Calculated properties

DFT-r2SCAN run on F12Hg3KRb4 (Im-3m) finished: net spin moment = 0.05 μB/atom